Crystal & Symmetry & Case & Functional & Mean atomic volume [Å³ per atom] \\
\hline
NbZrO$_4$ & P4/mmm & +1.6% [001] uniaxial strain & DFT-LDA & 10 \\
SnGe$_3$ & P-4m2 & - & GFN1-xTB (tight binding) & 26 \\